r²SCAN run on Gd3GaO6 [No. 8] (remark: doubtful: the cell and its end members may not have kept one structure) finished: enthalpy of mixing ΔH_mix from the C2/m end members Ga2O3 and Gd2O3 = 153.7 meV per atom